When AlHCl2 adsorbed on Al/Ru-terminated RuAl(110) is calculated with rev-vdW-DF2 (remark: some starts fell apart, so it may be short-lived), the shortest bond from adsorbate Al to surface Ru is 2.42 Å, the shortest bond from adsorbate Al to surface Al is 2.76 Å, the shortest bond from adsorbate Cl to surface Ru is 2.60 Å, the shortest bond from adsorbate H to surface Ru is 1.69 Å, the longest Al-Cl bond length within the adsorbate is 2.22 Å and the Al-H bond length within the adsorbate is 1.91 Å.